First-principles data

gallium nitride (GaN), Si–Zn complex (Si_{Ga}–Zn_{Ga}); HSE06 (remark: shallow levels aren't counted); only stable charge: 0 e
indium phosphide (InP), Mg–H complex (Mg_{In}–Hᵢ); HSE06 (remark: shallow levels aren't counted); only stable charge: 0 e